First-principles data

At the r²SCAN (VASP, relaxed, k points: 6) level, a-Ti0.50Si0.50/Si (contact sample 3, dopant: B_Si, plane 5, site 1, NN: 4 Si) shows an impurity segregation energy from the bulk of -0.727 eV, a ΔΦ_Bn of 0.883 eV and a volume expansion caused by the dopant of -10.7 Å³.
According to r²SCAN (our DFT code, on a learned potential's structure), the Cu Σ13(510) grain boundary (configuration 2, spacious and tight atomic sites both vacant) has a resistance-area product of 0.1466 fΩ m².
According to r²SCAN (VASP, on a learned potential's structure, spin orbit: False), the As migration step via Si(+1)–O–Sn (Sn occupying the Si(+4) position) at crossing 34 (164° Si–O–Si angle) of the -2.0%-strained model A Si(110)–SiO2 boundary has a ΔE_f referenced to the same atom in the Si crystal of 3.09 eV and a hop reaction energy (E_FS − E_IS) of -0.721 eV.
At the DFT (r2SCAN) level, the Sn-for-Si substitution in layer 2 of a-Zr0.50Si0.50/Si interface sample 2 (site 2, NN: 1 Zr + 4 Si) shows a volume expansion caused by the dopant of 8.82 Å³, an energy remaining after the dopant is removed of 0.0024 eV and an abs(ΔV) remaining after removal of the dopant of 0.20 Å³.